HSE06 run on HfO4Zr (Pc, no. 7), H_{i}–Y_{Hf} center, polar orthorhombic phase, Hf and Zr in alternate (001) planes, charge -1, spin 1/2, about C1 symmetry, nucleus: O with 1 H at 1.02 Å, 1 Hf at 2.11 Å, 1 Zr at 2.24 Å and 1 Y at 2.38 Å, 3.44 Å from the atom with the most spin (remark: this charge is never the stable one) finished: ¹⁷O HFC principal value A_ii (lowest in magnitude) = -74.8 MHz, ¹⁷O principal hyperfine coupling constant (middle by magnitude) = -75.0 MHz, principal component of A(¹⁷O) with the largest absolute value = -109 MHz, core spin-polarisation contribution to A_iso(¹⁷O) = 8.21 MHz
HSE06 run on theta-Al2O3 (C2/m, no. 12), Mg_{Al}–Ga_{Al} center, charge 0, spin 1/2, on the Al site with 4 O at a mean 1.77 Å and the Al site with 6 O at a mean 1.93 Å, about C1 symmetry, nucleus: O with 2 Al at 1.82 to 1.97 Å and 1 Mg at 2.13 Å, with the most spin (remark: HSE06, which gave the structure, may spread the hole too far) finished: ¹⁷O HFC principal value A_ii (lowest in magnitude) = 70.6 MHz, ¹⁷O principal hyperfine coupling constant (middle by magnitude) = 71.3 MHz, principal component of A(¹⁷O) with the largest absolute value = -291 MHz, core spin-polarisation contribution to A_iso(¹⁷O) = 101 MHz
HSE06 run on monoclinic HfO2, Zr_{Hf}–Sc_{Hf} center, charge 0, spin 1/2, about C1 symmetry, nucleus: O with 2 Hf at 2.14 to 2.23 Å and 1 Sc at 2.19 Å, with the most spin finished: ¹⁷O HFC principal value A_ii (lowest in magnitude) = 77.4 MHz, ¹⁷O principal hyperfine coupling constant (middle by magnitude) = 78.0 MHz, principal component of A(¹⁷O) with the largest absolute value = -289 MHz, core spin-polarisation contribution to A_iso(¹⁷O) = 104 MHz
HSE06 run on MgO, N_{O}–Li_{Mg} center, charge 0, spin 1, about C2v symmetry, nucleus: O with 6 Mg at 2.09 to 2.11 Å, 3.01 Å from the atom with the most spin, mean of 2 alike finished: ¹⁷O HFC principal value A_ii (lowest in magnitude) = 1.03 MHz, ¹⁷O principal hyperfine coupling constant (middle by magnitude) = 1.45 MHz, principal component of A(¹⁷O) with the largest absolute value = 1.48 MHz, core spin-polarisation contribution to A_iso(¹⁷O) = -0.17 MHz
HSE06 run on monoclinic O2Zr (P21/c, no. 14), O_{i}–Ge_{Zr} center, charge +1, spin 1/2, about C1 symmetry, nucleus: O with 3 Zr at 2.05 to 2.15 Å, 2.98 Å from the atom with the most spin finished: ¹⁷O HFC principal value A_ii (lowest in magnitude) = -0.93 MHz, ¹⁷O principal hyperfine coupling constant (middle by magnitude) = -1.27 MHz, principal component of A(¹⁷O) with the largest absolute value = -18.3 MHz, core spin-polarisation contribution to A_iso(¹⁷O) = 4.56 MHz
HSE06 run on zircon-type HfO4Si, H_{i}–P_{Si} center, charge -1, spin 1/2, about C1 symmetry, nucleus: O with 1 Si at 1.63 Å and 2 Hf at 2.12 to 2.27 Å, 3.17 Å from the atom with the most spin (remark: this charge is never the stable one) finished: ¹⁷O HFC principal value A_ii (lowest in magnitude) = -15.9 MHz, ¹⁷O principal hyperfine coupling constant (middle by magnitude) = -16.0 MHz, principal component of A(¹⁷O) with the largest absolute value = -25.3 MHz, core spin-polarisation contribution to A_iso(¹⁷O) = 2.06 MHz
HSE06 run on β-Ga2O3, Mg_{Ga}–Mg_{Ga} center, charge 0, spin 1, on the Ga site with 4 O at a mean 1.84 Å and the Ga site with 6 O at a mean 2.00 Å, about C1 symmetry, nucleus: O with 2 Ga at 1.90 to 2.05 Å and 1 Mg at 1.99 Å, 3.17 Å from the atom with the most spin finished: ¹⁷O HFC principal value A_ii (lowest in magnitude) = 20.9 MHz, ¹⁷O principal hyperfine coupling constant (middle by magnitude) = 21.9 MHz, principal component of A(¹⁷O) with the largest absolute value = -143 MHz, core spin-polarisation contribution to A_iso(¹⁷O) = 46.7 MHz
HSE06 run on α-quartz SiO2 (P3221), Os on Si's site, charge +2, spin 1, about C2 symmetry, nucleus: O with 2 Si at 1.58 to 1.62 Å, 3.95 Å from the atom with the most spin, mean of 2 alike (remark: the ground state is unsure) finished: ¹⁷O HFC principal value A_ii (lowest in magnitude) = 0.23 MHz, ¹⁷O principal hyperfine coupling constant (middle by magnitude) = 0.36 MHz, principal component of A(¹⁷O) with the largest absolute value = -1.53 MHz, core spin-polarisation contribution to A_iso(¹⁷O) = 0.41 MHz